Computed values

## Ge2 Ru2 Sr1 [No. 139]
r2SCAN meta-GGA results
real part of the dielectric function at 633 nm: 4.1
dielectric loss factor ε″ at 633 nm wavelength: 13

## Au1 La2 Zn2 [No. 12]
r2SCAN meta-GGA results
per-atom electron population of the occupied Zn(3d) states: 9.9
normalized first moment of the occupied Zn 3d projected density of states about E_F: -7.36 eV

## RbCdAsO4 [R-3]
r2SCAN meta-GGA results
band gap E_g neglecting spin-orbit coupling (r2SCAN): 3.00 eV

## Cu3 Sc1 [No. 223]
r2SCAN meta-GGA results
mean Bader basin volume V_Bader of Sc: 10.1 Å^3
mean Bader basin volume V_Bader of Cu: 15.1 Å^3

## Ge2 S1 Sc6 Te3 [No. 12]
r2SCAN meta-GGA results
mean atoms-in-molecules (AIM) charge on Sc: 1.59 e
mean atoms-in-molecules (AIM) charge on Ge: -1.98 e
mean atoms-in-molecules (AIM) charge on Te: -1.33 e
mean atoms-in-molecules (AIM) charge on S: -1.63 e

## beta-BiFeO3 [Pnma]
GW (G0W0@r2SCAN) results
theoretical energy band gap: 2.46 eV

## zinc orthotellurate (Zn3TeO6) [No. 15]
r2SCAN meta-GGA results
band gap E_g neglecting spin-orbit coupling (r2SCAN): 1.96 eV

## L12 HfIr3
r2SCAN meta-GGA results
C_abs/V of a small sphere in water (400–700 nm): 11 μm²/μm³
C_abs/V of a small sphere in water (700–1350 nm): 5.2 μm²/μm³

## La2 Mg1 O6 Ru1 [No. 148]
r2SCAN meta-GGA results
stiffness coefficient c15: -0.6 GPa

## Ni2 Pd1 Zn8 [No. 12]
r2SCAN meta-GGA results
shear modulus G: 47.2 GPa
modulus of elasticity: 127 GPa
Poisson's ratio σ: 0.34
crystal density: 8.66 g/cm³
K: 131 GPa
A^U: 2.4

## cerium tetrabromide (CeBr4) [No. 12]
HSE06 hybrid DFT results
theoretical energy band gap: 2.04 eV

## O6 Ta2 V1 [No. 12]
HSE06 hybrid DFT results
theoretical energy band gap: 2.55 eV